Sm₂Ni₂In [#65] / SOGGA11 (remark: doubtful: it includes the strain energy of another functional's geometry) / ΔHf -0.28 eV per atom